Relaxed structures from a DFT study of these cases:
- C on Si's site with added F near the interface of SiO2 on the polar faces of 4H-SiC
- C on Si's site near the interface of SiO2 on the polar faces of 4H-SiC

They can include metastable forms and reference structures, such as a clean host or a free molecule. Learned potentials proposed many of the starting structures, and made any amorphous part.

A periodic cell (C92FH8O63Si119, charge +2, net moment 1 μB), relaxed in r2SCAN:
283
Lattice="11.0972 0 0 -0.4268 11.089 0 -0.8096 0.6209 25.9901" pbc="T T T"
C 4.071 4.605 0.498
C 4.935 1.603 0.632
C 3.185 7.595 0.622
C 10.864 0.075 0.747
C 7.971 1.006 0.722
C 1.899 2.346 0.741
C 0.984 5.27 0.722
C 6.167 6.831 0.694
C 8.286 8.993 0.693
C 2.328 10.526 0.746
C 10.024 3.016 0.772
C 7.038 3.854 0.761
C 9.192 6.033 0.814
C 0.195 8.254 0.804
C 5.315 9.784 0.778
Si 2.769 5.824 1.148
Si 3.637 2.867 1.213
Si 6.598 2.137 1.319
Si 0.619 3.54 1.349
Si 5.747 5.098 1.276
Si 7.859 7.29 1.335
Si 4.891 8.054 1.323
Si 1.911 8.788 1.323
Si 7.044 10.285 1.256
Si 4.043 11.011 1.343
Si 1.471 0.626 1.357
Si 8.742 4.278 1.361
Si -0.215 6.552 1.424
Si 9.992 9.467 1.354
Si 9.647 1.325 1.468
C 2.767 5.811 3.12
C 1.482 0.634 3.249
C 6.595 2.111 3.211
C 3.631 2.867 3.152
C 0.639 3.566 3.239
C 8.735 4.312 3.246
C 5.741 5.08 3.189
C 7.879 7.284 3.233
C 4.894 8.042 3.221
C 1.919 8.776 3.228
C 7.045 10.272 3.193
C 4.043 11.003 3.232
C 9.618 1.345 3.309
C -0.214 6.536 3.31
C 10.012 9.488 3.253
Si 6.179 0.392 3.845
Si 3.198 1.148 3.841
Si 8.299 2.571 3.845
Si 5.322 3.354 3.825
Si 2.358 4.092 3.8
Si 10.45 4.77 3.824
Si 7.445 5.56 3.847
Si 4.466 6.312 3.816
Si 1.533 7.046 3.813
Si 6.604 8.536 3.85
Si 0.222 1.856 3.899
Si 9.565 7.788 3.853
Si 3.623 9.279 3.856
Si 0.632 9.999 3.865
Si 8.734 10.716 3.885
C 6.177 0.377 5.744
C 8.297 2.55 5.713
C 5.329 3.356 5.736
C 2.359 4.102 5.725
C 10.447 4.774 5.731
C 4.466 6.321 5.732
C 3.198 1.151 5.754
C 0.213 1.872 5.786
C 7.462 5.555 5.756
C 1.504 7.045 5.758
C 9.584 7.784 5.789
C 6.62 8.518 5.775
C 3.616 9.274 5.76
C 0.634 10.008 5.772
C 8.741 10.711 5.776
Si -0.238 6.52 5.971
Si 8.72 4.262 6.296
Si 1.5 0.654 6.395
Si 9.591 1.352 6.368
Si 6.59 2.098 6.359
Si 3.634 2.869 6.377
Si 0.67 3.595 6.358
Si 5.746 5.086 6.358
Si 2.787 5.808 6.377
Si 7.889 7.269 6.448
Si 4.899 8.045 6.38
Si 1.918 8.794 6.385
Si 10.033 9.515 6.397
Si 7.027 10.251 6.401
Si 4.048 11.003 6.385
C 9.604 1.329 8.248
C 6.576 2.103 8.247
C 0.656 3.655 8.246
C 8.745 4.091 8.156
C 5.778 5.127 8.247
C 1.497 0.681 8.291
C 3.638 2.891 8.283
C 9.033 5.467 8.259
C 2.801 5.842 8.285
C 4.889 8.076 8.278
C 1.936 8.818 8.284
C 10.036 9.5 8.289
C 7.017 10.31 8.294
C 4.048 11.022 8.286
F 0.24 6.717 8.43
C 7.867 7.441 8.378
Si 6.981 3.807 8.832
Si 7.878 0.928 8.926
Si 4.894 1.646 8.946
Si 1.946 2.405 8.937
Si 10.091 3.012 8.854
Si 4.089 4.605 8.931
Si 6.15 6.863 8.938
Si 3.214 7.583 8.945
Si 5.32 9.799 8.942
Si 2.366 10.556 8.932
Si -0.633 11.262 8.925
Si 1.219 5.243 8.996
Si 0.285 8.486 8.995
Si 8.293 9.136 8.963
C 8.773 6.453 9.093
C 9.074 6.238 10.571
C 10.056 3.123 10.699
C 6.981 3.877 10.674
C 7.881 0.959 10.833
C 1.915 2.439 10.835
C 4.039 4.635 10.833
C 1.04 5.372 10.823
C 6.144 6.866 10.82
C 3.189 7.597 10.842
C 0.201 8.347 10.807
C 8.296 9.11 10.84
C 5.313 9.813 10.845
C 2.336 10.554 10.815
C -0.658 11.306 10.809
C 4.886 1.676 10.873
Si 8.727 4.409 11.05
Si 1.481 0.705 11.435
Si 5.772 5.122 11.412
Si -0.294 6.614 11.365
Si 7.839 7.378 11.446
Si 10.005 9.598 11.444
Si 9.586 1.458 11.471
Si 6.609 2.197 11.465
Si 3.61 2.926 11.524
Si 0.6 3.636 11.48
Si 2.777 5.877 11.489
Si 4.896 8.099 11.505
Si 1.917 8.839 11.461
Si 7.014 10.331 11.48
Si 4.03 11.031 11.508
C 8.748 4.417 12.782
C 1.48 0.716 13.283
C 5.816 5.115 13.282
C -0.302 6.581 13.261
C 7.891 7.321 13.316
C 1.878 8.835 13.318
C 10.02 9.604 13.294
C 9.587 1.497 13.437
C 6.625 2.221 13.387
C 0.565 3.665 13.413
C 2.78 5.893 13.377
C 4.916 8.094 13.436
C 7.018 10.325 13.359
C 4.021 11.018 13.421
C 3.586 2.955 13.477
Si 10.194 4.839 13.837
Si 7.636 5.482 13.8
Si 8.361 2.936 13.857
Si 1.409 7.107 13.902
Si 9.591 7.861 13.87
Si 0.62 10.088 13.92
Si 6.169 0.474 13.995
Si 3.166 1.183 13.992
Si 0.229 1.912 14.017
Si 5.353 3.45 13.988
Si 4.558 6.334 13.954
Si 6.656 8.576 14.01
Si 8.726 10.824 13.966
Si 2.247 4.227 14.068
Si 3.556 9.255 14.072
C 8.722 4.449 15.12
H 1.204 7.154 15.345
O 9.544 7.983 15.496
O 6.047 0.485 15.6
O 2.958 1.065 15.617
O 5.521 3.658 15.612
O 4.801 6.191 15.572
O 6.996 8.607 15.631
O 0.671 10.256 15.558
O 8.744 10.558 15.59
O 0.437 1.703 15.669
O 1.981 4.508 15.672
O 3.314 8.973 15.674
H 8.702 4.471 16.207
Si 8.498 9.047 16.171
Si 1.533 0.586 16.26
Si 5.187 4.941 16.553
H 10.415 1.821 17.14
Si 2.388 5.157 17.12
O 2.429 6.774 17.085
Si 3.072 8.269 17.141
Si 6.224 0.775 17.173
O 7.453 1.81 17.324
O 3.87 4.592 17.416
O 6.275 5.308 17.677
O 8.775 8.988 17.73
O 4.887 1.473 17.774
O 4.541 8.194 17.792
O 1.651 0.446 17.853
O 6.087 10.419 17.858
O 10.014 1.545 17.974
O 2.082 9.131 18.082
O 1.491 4.599 18.34
Si 8.604 2.177 18.403
O 8.726 3.8 18.518
Si 5.582 9.085 18.64
O 8.957 6.505 18.706
Si 8.396 8.007 18.961
O 6.782 8.084 19.044
Si 1.473 10.349 18.967
Si 4.556 2.237 19.172
O 2.991 2.619 19.282
Si 5.889 5.064 19.28
O 5.488 3.509 19.428
Si 8.71 5.1 19.492
Si 1.879 3.715 19.663
H 4.837 5.961 19.748
O 0.057 10.035 19.663
O 8.15 1.47 19.788
O 4.851 9.581 19.977
O 0.526 3.007 20.206
O 7.239 5.254 20.152
O 2.501 10.688 20.19
O 4.963 1.187 20.324
O 9.04 8.607 20.301
O 9.812 4.89 20.648
Si 4.057 10.782 20.683
Si 10.089 9.712 20.834
O 2.436 4.664 20.884
Si 8.669 1.185 21.287
Si -0.517 3.619 21.3
O 9.259 11.01 21.329
O 9.513 2.5 21.739
O 1.06 6.716 21.756
O -0.231 9.042 22.092
O 7.358 0.935 22.228
Si 1.651 5.262 22.175
O 4.524 10.661 22.233
O 0.409 4.237 22.506
Si 0.194 7.647 22.755
Si 5.633 11.508 23.069
O 9.97 6.795 23.206
O 2.535 5.524 23.512
O 5.239 1.55 23.853
O 8.839 4.445 24.103
O 1.134 7.912 24.062
O 4.09 3.676 24.211
O 9.788 2.005 24.31
O 5.099 5.952 24.315
O 3.947 8.143 24.265
O 6.694 8.209 24.277
O 2.421 10.092 24.334
O 8.721 10.34 24.328
O 6.168 10.622 24.305
O 0.012 11.192 24.324
O 2.62 1.557 24.356
Si 9.605 5.861 24.46
Si 3.684 5.157 24.589
Si 4.072 2.18 24.733
Si 5.334 7.48 24.806
Si 2.454 8.533 24.752
Si 7.325 9.639 24.819
Si 1.512 11.286 24.884
Si 9.645 11.592 24.864
Si 8.812 3.093 25.025
O 7.466 2.102 25.317
O -0.081 5.636 25.285
O 8.579 6.754 25.363
H 1.014 2.972 25.634
H 6.255 4.468 25.655
H -0.633 8.816 25.699
H 4.476 10.413 25.674

A periodic cell (C92FH8O63Si119, net moment 1 μB), relaxed in r2SCAN:
283
Lattice="11.0972 0 0 -0.4268 11.089 0 -0.8096 0.6209 25.9901" pbc="T T T"
C 4.053 4.588 0.515
C 4.924 1.579 0.642
C 3.17 7.57 0.643
C 7.959 0.985 0.727
C 1.891 2.317 0.736
C 0.969 5.248 0.723
C 6.156 6.811 0.708
C 8.274 8.973 0.701
C 10.852 0.05 0.755
C 10.013 2.993 0.767
C 7.02 3.834 0.761
C 9.179 6.012 0.806
C 0.183 8.232 0.807
C 5.304 9.759 0.787
C 2.317 10.494 0.763
Si 3.623 2.844 1.23
Si 2.745 5.804 1.187
Si 6.589 2.118 1.332
Si 5.733 5.078 1.298
Si 4.878 8.031 1.347
Si 7.032 10.263 1.275
Si 1.461 0.6 1.371
Si 0.612 3.514 1.351
Si 8.726 4.259 1.363
Si -0.229 6.53 1.433
Si 7.853 7.268 1.355
Si 1.893 8.754 1.363
Si 9.983 9.44 1.379
Si 4.032 10.985 1.362
Si 9.634 1.305 1.476
C 2.733 5.796 3.149
C 6.585 2.091 3.217
C 3.62 2.845 3.157
C 0.631 3.535 3.22
C 8.72 4.291 3.229
C 5.722 5.064 3.2
C 7.875 7.265 3.242
C 4.878 8.019 3.234
C 7.033 10.249 3.2
C 4.032 10.977 3.243
C 1.473 0.605 3.251
C 9.604 1.32 3.309
C -0.236 6.507 3.285
C 1.898 8.734 3.262
C 10.001 9.456 3.266
Si 5.31 3.337 3.835
Si 2.339 4.07 3.814
Si 10.446 4.755 3.824
Si 4.434 6.291 3.84
Si 6.17 0.373 3.858
Si 3.187 1.126 3.852
Si 0.213 1.83 3.896
Si 8.293 2.56 3.852
Si 7.438 5.541 3.854
Si 1.457 7.004 3.909
Si 9.577 7.738 3.906
Si 6.595 8.509 3.863
Si 3.602 9.251 3.88
Si 0.619 9.969 3.886
Si 8.728 10.687 3.896
C 8.29 2.537 5.719
C 5.321 3.345 5.737
C 2.342 4.075 5.724
C 10.432 4.694 5.654
C 4.426 6.305 5.746
C 6.175 0.369 5.753
C 3.193 1.135 5.757
C 0.207 1.82 5.768
C 7.456 5.54 5.753
C 9.569 7.746 5.804
C 6.596 8.503 5.783
C 3.597 9.257 5.776
C 0.624 9.985 5.782
C 8.732 10.686 5.779
C 1.385 6.995 5.852
Si 0.649 3.541 6.342
Si 8.739 4.247 6.29
Si 1.497 0.624 6.402
Si 9.586 1.331 6.364
Si 6.595 2.099 6.362
Si 3.623 2.863 6.379
Si 5.728 5.085 6.361
Si 2.717 5.8 6.414
Si -0.438 6.35 6.424
Si 7.88 7.264 6.439
Si 4.877 8.027 6.392
Si 1.889 8.759 6.422
Si 10.026 9.478 6.408
Si 7.022 10.232 6.407
Si 4.047 10.994 6.393
C 8.939 4.319 8.123
C 9.595 1.345 8.239
C 6.657 2.179 8.245
C 0.689 3.509 8.218
C 5.746 5.138 8.243
C 9.913 5.623 8.23
C 1.522 0.667 8.297
C 3.655 2.894 8.279
C 2.665 5.828 8.303
C 4.895 8.065 8.286
C 2.014 8.932 8.311
C 10.042 9.561 8.299
C 7.034 10.284 8.298
C 4.111 11.078 8.291
C 7.948 7.319 8.363
F 0.42 7.154 8.479
Si 10.091 3.034 8.811
Si 7.09 3.935 8.8
Si 7.898 0.929 8.911
Si 4.953 1.708 8.934
Si 1.964 2.388 8.917
Si 4.018 4.631 8.914
Si 0.827 5.225 8.904
Si 6.184 6.851 8.92
Si 3.18 7.577 8.932
Si 8.327 9.078 8.944
Si 5.331 9.799 8.934
Si 2.432 10.611 8.932
Si -0.632 11.301 8.914
C 9.09 6.553 9.046
Si 0.343 8.665 9.048
C 9.119 6.272 10.537
C 10.06 3.139 10.676
C 7.009 3.914 10.653
C 7.893 0.972 10.823
C 1.926 2.458 10.828
C 4.04 4.655 10.821
C 1.005 5.389 10.799
C 6.156 6.883 10.809
C 3.186 7.614 10.839
C 8.309 9.121 10.829
C 5.322 9.828 10.841
C 2.363 10.593 10.825
C -0.648 11.336 10.809
C 4.911 1.708 10.865
C 0.22 8.417 10.852
Si 8.758 4.452 11.013
Si 1.494 0.734 11.428
Si 9.597 1.486 11.449
Si 6.634 2.231 11.433
Si 0.602 3.664 11.449
Si 5.778 5.141 11.381
Si 2.748 5.884 11.436
Si -0.276 6.647 11.361
Si 7.864 7.382 11.407
Si 10.014 9.63 11.449
Si 3.618 2.95 11.501
Si 4.898 8.108 11.481
Si 1.936 8.875 11.467
Si 7.028 10.342 11.458
Si 4.052 11.062 11.497
C 8.77 4.449 12.756
C 1.49 0.738 13.286
C 5.826 5.135 13.263
C 2.781 5.91 13.349
C -0.285 6.615 13.271
C 7.906 7.341 13.295
C 1.898 8.865 13.33
C 10.023 9.636 13.305
C 7.03 10.345 13.347
C 9.595 1.522 13.43
C 6.643 2.248 13.367
C 0.574 3.684 13.404
C 4.924 8.111 13.425
C 4.039 11.046 13.42
C 3.598 2.977 13.468
Si 8.377 2.967 13.829
Si 10.21 4.868 13.819
Si 7.65 5.505 13.77
Si 4.558 6.349 13.921
Si 1.426 7.13 13.891
Si 9.601 7.885 13.86
Si 0.63 10.111 13.916
Si 6.188 0.501 13.972
Si 3.178 1.209 13.982
Si 0.236 1.937 14.006
Si 5.366 3.471 13.962
Si 2.256 4.25 14.042
Si 6.666 8.591 13.983
Si 8.732 10.852 13.958
Si 3.575 9.28 14.063
C 8.731 4.472 15.097
H 1.244 7.177 15.338
O 9.546 8.007 15.492
O 6.072 0.514 15.586
O 2.967 1.092 15.615
O 5.533 3.672 15.596
O 4.791 6.203 15.552
O 6.997 8.623 15.615
O 0.682 10.274 15.562
O 8.735 10.587 15.592
O 0.437 1.721 15.67
O 1.998 4.527 15.661
O 3.345 9.005 15.68
Si 1.541 0.609 16.247
H 8.704 4.492 16.184
Si 8.496 9.069 16.15
Si 5.193 4.957 16.523
H 10.401 1.793 17.113
Si 2.404 5.175 17.1
O 2.444 6.793 17.093
Si 3.084 8.288 17.128
Si 6.229 0.79 17.155
O 7.451 1.828 17.337
O 3.886 4.609 17.409
O 6.281 5.328 17.655
O 8.771 9.005 17.716
O 1.656 0.463 17.848
O 4.888 1.479 17.766
O 4.545 8.206 17.803
O 6.091 10.434 17.846
O 10.018 1.556 17.97
O 2.093 9.146 18.08
O 1.508 4.621 18.33
Si 8.61 2.184 18.404
O 8.732 3.807 18.528
Si 5.59 9.103 18.633
O 8.963 6.517 18.702
Si 8.402 8.023 18.944
O 6.789 8.101 19.042
Si 1.483 10.367 18.956
Si 4.561 2.252 19.158
O 2.997 2.637 19.278
Si 5.888 5.08 19.251
O 5.496 3.523 19.408
Si 8.71 5.113 19.49
Si 1.885 3.737 19.652
H 4.836 5.972 19.726
O 0.075 10.048 19.672
O 8.163 1.474 19.791
O 4.871 9.608 19.973
O 7.233 5.273 20.135
O 0.526 3.032 20.187
O 2.516 10.708 20.178
O 4.971 1.212 20.318
O 9.051 8.619 20.284
O 9.803 4.901 20.654
Si 4.068 10.805 20.679
Si -0.998 9.714 20.835
O 2.44 4.677 20.881
Si 8.676 1.187 21.293
Si -0.514 3.628 21.294
O 9.266 11.011 21.331
O 9.526 2.502 21.731
O 1.053 6.714 21.759
O -0.238 9.027 22.093
O 7.362 0.941 22.23
Si 1.657 5.265 22.181
O 4.528 10.681 22.227
O 0.417 4.232 22.498
Si 0.182 7.633 22.769
Si 5.636 11.517 23.082
O 9.959 6.773 23.201
O 2.534 5.524 23.516
O 5.234 1.56 23.853
O 8.845 4.414 24.092
O 1.119 7.894 24.071
O 4.042 3.656 24.218
O 9.771 1.972 24.306
O 5.084 5.931 24.326
O 3.926 8.113 24.279
O 6.665 8.202 24.282
O 2.405 10.06 24.343
O 8.709 10.316 24.33
O 6.166 10.616 24.302
O 0.003 11.17 24.335
O 2.62 1.515 24.363
Si 9.592 5.84 24.465
Si 3.665 5.143 24.617
Si 4.058 2.162 24.753
Si 5.318 7.458 24.831
Si 2.437 8.506 24.782
Si 7.311 9.623 24.837
Si 1.502 11.253 24.909
Si 9.635 11.566 24.882
Si 8.804 3.068 25.031
O 7.454 2.081 25.315
O -0.09 5.629 25.278
O 8.546 6.722 25.347
H 1.015 2.935 25.63
H 6.226 4.446 25.656
H -0.635 8.813 25.702
H 4.462 10.387 25.685

A periodic cell (C92FH8O63Si119, charge -1), relaxed in r2SCAN:
283
Lattice="11.0972 0 0 -0.4268 11.089 0 -0.8096 0.6209 25.9901" pbc="T T T"
C 4.058 4.632 0.502
C 4.932 1.631 0.648
C 3.162 7.621 0.615
C 7.957 1.041 0.73
C 0.97 5.296 0.708
C 6.153 6.861 0.69
C 8.273 9.027 0.695
C 10.847 0.113 0.755
C 1.885 2.379 0.753
C 10.012 3.055 0.766
C 7.03 3.888 0.774
C 9.181 6.065 0.799
C 0.18 8.289 0.79
C 5.299 9.814 0.773
C 2.315 10.556 0.756
Si 3.624 2.895 1.236
Si 2.748 5.85 1.169
Si 5.736 5.129 1.295
Si 7.851 7.318 1.345
Si 4.868 8.082 1.323
Si 1.89 8.812 1.344
Si 7.028 10.32 1.272
Si 1.456 0.659 1.379
Si 6.597 2.175 1.354
Si 0.603 3.577 1.376
Si 8.736 4.318 1.384
Si -0.224 6.579 1.416
Si 9.981 9.499 1.375
Si 4.032 11.038 1.365
Si 9.63 1.372 1.485
C 2.744 5.839 3.124
C 6.597 2.152 3.239
C 3.619 2.895 3.16
C 5.725 5.11 3.19
C 7.874 7.314 3.218
C 4.863 8.065 3.192
C 1.899 8.797 3.232
C 9.998 9.522 3.249
C 7.03 10.31 3.185
C 4.032 11.032 3.24
C 1.467 0.666 3.255
C 9.601 1.403 3.312
C 0.618 3.607 3.253
C 8.736 4.358 3.253
C -0.217 6.56 3.258
Si 5.309 3.386 3.846
Si 2.338 4.122 3.821
Si 4.442 6.339 3.822
Si 6.575 8.557 3.825
Si 6.171 0.427 3.869
Si 3.183 1.174 3.859
Si 0.208 1.895 3.918
Si 8.302 2.645 3.902
Si 10.444 4.843 3.887
Si 7.438 5.594 3.855
Si 1.483 7.064 3.86
Si 9.591 7.79 3.87
Si 3.603 9.299 3.867
Si 0.616 10.023 3.883
Si 8.727 10.767 3.889
C 5.31 3.381 5.744
C 2.341 4.121 5.732
C 7.438 5.582 5.737
C 4.44 6.333 5.727
C 9.634 7.765 5.714
C 6.529 8.53 5.685
C 8.738 10.818 5.74
C 6.164 0.427 5.757
C 3.183 1.172 5.759
C 0.207 1.902 5.792
C 8.301 2.661 5.795
C 10.445 4.838 5.765
C 1.478 7.06 5.771
C 3.597 9.298 5.763
C 0.631 10.032 5.771
Si 1.481 0.668 6.404
Si 9.581 1.415 6.388
Si 6.59 2.145 6.385
Si 3.613 2.891 6.386
Si 0.641 3.625 6.381
Si 8.734 4.4 6.407
Si 5.728 5.112 6.359
Si 2.754 5.839 6.386
Si -0.249 6.558 6.4
Si 7.9 7.296 6.398
Si 4.881 8.057 6.363
Si 1.899 8.791 6.395
Si 10.015 9.537 6.401
Si 7.014 10.271 6.41
Si 4.037 11.023 6.393
F 8.238 8.987 7.096
C 5.705 5.11 8.245
C 1.487 0.685 8.296
C 9.573 1.426 8.269
C 6.599 2.165 8.269
C 3.614 2.889 8.287
C 0.65 3.629 8.261
C 8.78 4.526 8.318
C 2.728 5.847 8.285
C -0.401 6.53 8.319
C 4.938 8.054 8.271
C 1.909 8.769 8.287
C 10.091 9.577 8.338
C 4.024 11.022 8.293
C 8.023 7.1 8.37
C 6.969 10.337 8.37
Si 7.005 3.908 8.848
Si 7.87 0.942 8.941
Si 4.89 1.662 8.94
Si 1.916 2.406 8.926
Si 10.043 3.15 8.862
Si 4.018 4.611 8.919
Si 1 5.35 8.918
C 9.153 6.086 8.866
Si 6.224 6.789 8.91
Si 3.213 7.559 8.916
Si 0.173 8.284 8.923
Si 8.336 9.014 8.925
Si 5.307 9.795 8.943
Si 2.32 10.518 8.918
Si -0.649 11.293 8.928
C 9.167 6.092 10.493
C 10.061 3.095 10.724
C 6.978 3.853 10.7
C 1.912 2.411 10.839
C 4.039 4.61 10.831
C 1.057 5.337 10.826
C 6.161 6.827 10.805
C 3.196 7.567 10.828
C 0.196 8.294 10.81
C 8.306 9.052 10.827
C 2.324 10.524 10.813
C -0.663 11.287 10.823
C 7.885 0.938 10.853
C 4.882 1.651 10.875
C 5.304 9.782 10.85
Si 8.737 4.365 11.064
Si -0.27 6.552 11.349
Si 7.898 7.29 11.34
Si 1.475 0.679 11.424
Si 5.77 5.095 11.403
Si 1.897 8.797 11.425
Si 10.018 9.549 11.409
Si 7.026 10.283 11.446
Si 9.593 1.434 11.466
Si 6.606 2.171 11.459
Si 3.604 2.903 11.504
Si 0.608 3.623 11.463
Si 2.765 5.843 11.456
Si 4.902 8.058 11.473
Si 4.021 10.998 11.487
C 8.745 4.371 12.799
C 1.481 0.683 13.286
C 5.814 5.084 13.287
C -0.296 6.535 13.267
C 7.914 7.268 13.26
C 1.882 8.799 13.306
C 10.023 9.568 13.284
C 7.024 10.285 13.341
C 9.587 1.464 13.449
C 6.621 2.185 13.396
C 0.568 3.631 13.422
C 2.782 5.861 13.368
C 4.921 8.055 13.42
C 4.02 10.985 13.415
C 3.586 2.924 13.475
Si 10.196 4.804 13.84
Si 7.639 5.45 13.79
Si 9.599 7.818 13.837
Si 8.36 2.899 13.865
Si 4.552 6.302 13.935
Si 1.41 7.071 13.883
Si 0.622 10.049 13.901
Si 8.731 10.784 13.942
Si 6.173 0.431 13.971
Si 3.168 1.152 13.976
Si 0.227 1.881 14.008
Si 5.35 3.417 13.977
Si 2.25 4.197 14.05
Si 6.671 8.525 13.951
Si 3.56 9.218 14.041
C 8.72 4.416 15.132
H 1.223 7.126 15.331
O 9.546 7.937 15.476
O 6.057 0.428 15.591
O 2.965 1.037 15.613
O 5.506 3.625 15.615
O 4.781 6.165 15.571
O 6.999 8.545 15.591
O 0.681 10.216 15.553
O 8.736 10.517 15.579
O 0.432 1.665 15.676
O 2.004 4.473 15.674
O 3.325 8.946 15.665
Si 8.493 8.998 16.126
Si 1.539 0.552 16.234
H 8.699 4.447 16.218
Si 5.183 4.917 16.534
Si 6.218 0.745 17.148
H 10.398 1.734 17.097
Si 2.398 5.133 17.107
O 2.43 6.75 17.103
Si 3.075 8.243 17.116
O 7.445 1.781 17.32
O 3.881 4.579 17.436
O 6.276 5.282 17.666
O 8.754 8.948 17.698
O 4.883 1.456 17.75
O 4.538 8.169 17.793
O 1.232 11.509 17.838
O 6.072 10.404 17.878
O 10.013 1.526 17.961
O 2.093 9.104 18.08
O 1.498 4.579 18.336
Si 8.602 2.149 18.385
O 8.72 3.772 18.518
Si 5.572 9.06 18.641
O 8.948 6.478 18.701
Si 8.388 7.984 18.936
Si 1.479 10.327 18.946
O 6.776 8.062 19.05
Si 4.557 2.212 19.15
O 2.995 2.599 19.288
Si 5.883 5.036 19.26
O 5.491 3.48 19.423
Si 8.702 5.073 19.485
O 0.06 10.02 19.647
Si 1.883 3.701 19.658
H 4.836 5.931 19.741
O 8.151 1.452 19.777
O 4.842 9.542 19.986
O 7.23 5.227 20.142
O 0.53 2.991 20.199
O 2.5 10.668 20.18
O 4.971 1.154 20.292
O 9.045 8.587 20.27
O 9.805 4.865 20.64
Si 4.056 10.759 20.678
Si 10.087 9.692 20.814
O 2.435 4.649 20.882
Si 8.662 1.166 21.279
Si -0.515 3.599 21.295
O 9.245 10.984 21.306
O 9.521 2.473 21.722
O 1.051 6.697 21.746
O -0.232 9.025 22.067
O 7.343 0.935 22.208
Si 1.652 5.249 22.178
O 4.521 10.663 22.226
O 0.41 4.217 22.495
Si 0.192 7.635 22.752
Si 5.619 11.525 23.072
O 9.963 6.792 23.188
O 2.531 5.512 23.508
O 5.211 1.572 23.826
O 1.141 7.915 24.036
O 8.834 4.455 24.077
O 4.103 3.699 24.222
O 9.758 2.029 24.307
O 5.076 5.99 24.302
O 3.931 8.181 24.26
O 6.671 8.25 24.271
O 2.378 10.114 24.326
O 8.706 10.376 24.325
O 6.161 10.655 24.304
O -0.003 11.241 24.327
O 2.621 1.58 24.367
Si 9.59 5.871 24.46
Si 3.677 5.176 24.613
Si 4.072 2.205 24.758
Si 5.317 7.513 24.818
Si 2.437 8.559 24.764
Si 7.315 9.671 24.838
Si 1.496 11.317 24.907
Si 9.63 11.626 24.887
Si 8.794 3.123 25.037
O 7.438 2.147 25.315
O -0.089 5.66 25.265
O 8.544 6.756 25.337
H 0.996 3.01 25.648
H 6.25 4.493 25.669
H -0.646 8.871 25.685
H 4.456 10.452 25.671
